chalcopyrite cadmium tin diarsenide, Mo_Sn center, site fraction 1/8 / r2SCAN+rVV10 (remark: doubtful: it includes the strain energy of another functional's geometry) / substitution energy E_sub: 1.56 eV